Pt-substitutional Os in freestanding ML 1T-PtS₂; rev-vdW-DF2 (remark: a lower bound, as the guest's own compounds aren't counted; not checked against measurements); formation energy when neutral (Pt-rich, with Os from hcp Os) 1.58 eV; formation energy when neutral (S-rich, with Os from hcp Os) 0.59 eV
intralayer Ru interstitial in free-standing monolayer 2H-MoS₂; r2SCAN+rVV10 (remark: the same atoms are lower as another defect; not checked against measurements); formation energy when neutral (from hcp Ru) 4.82 eV
Bi_Mo defect in a free-standing 2H-MoTe₂ monolayer; rev-vdW-DF2 (remark: a lower bound, as the guest's own compounds aren't counted; not checked against measurements); formation energy when neutral (Mo-rich, with Bi from solid Bi) 3.60 eV; formation energy when neutral (Te-rich, with Bi from solid Bi) 3.07 eV
h-BN (monolayer, free-standing), defect: Hf_B; HSE06 (remark: depends on the cell's size; a lower bound, as the guest's own compounds aren't counted; not checked against measurements); formation energy when neutral (B-rich, with Hf from hcp Hf) 4.08 eV; formation energy when neutral (N-rich, with Hf from hcp Hf) 1.41 eV
substitutional Si on the Ge site in a freestanding puckered GeS monolayer; HSE06 (remark: not checked against measurements); formation energy when neutral (from diamond-structure Si and diamond-structure Ge) 0.25 eV
Co on Mo's site beside a vacancy of Se in free-standing monolayer 2H-MoSe2; rev-vdW-DF2 (remark: a lower bound, as the guest's own compounds aren't counted; not checked against measurements); formation energy when neutral (Mo-rich, with Co from hcp Co) 3.42 eV; formation energy when neutral (Se-rich, with Co from hcp Co) 2.50 eV
interstitial boron within the layer of free-standing single-layer 1T-SnS₂; rev-vdW-DF2 (remark: depends on the cell's size; a carrier spreads over the cell; not checked against measurements); formation energy when neutral (from α-B) 0.62 eV
Mg_S defect in a free-standing 2H-WS₂ monolayer; r2SCAN+rVV10 (remark: not checked against measurements); formation energy when neutral (from hcp Mg and α-S) 3.50 eV
intralayer B interstitial in free-standing monolayer InSe; rev-vdW-DF2 (remark: the same atoms are lower as another defect; not checked against measurements); formation energy when neutral (from α-B) 3.68 eV
Cr_W defect in a free-standing 2H-WTe₂ monolayer; r2SCAN+rVV10 (remark: not checked against measurements); formation energy when neutral (from bcc Cr and bcc W) 0.05 eV
H adatom on a freestanding TiS₃ monolayer; r2SCAN+rVV10 (remark: depends on the cell's size; a carrier spreads over the cell; the same atoms are lower as another defect; not checked against measurements); formation energy when neutral (from H2 gas) 0.78 eV
Te adatom on a freestanding 2H-WSe₂ monolayer; r2SCAN+rVV10 (remark: not checked against measurements); formation energy when neutral (from solid Te) 1.63 eV